Q: What does PBEsol+D3(BJ) give for Al$_{3}$AsIn$_{3}$P$_{5}$ (space group #8) (remark: doubtful: it includes the strain energy of another functional's geometry)?
A: The mixing enthalpy with respect to Cm InAlAs$_{2}$ and Cm InAlP$_{2}$ is 3.306 meV per atom.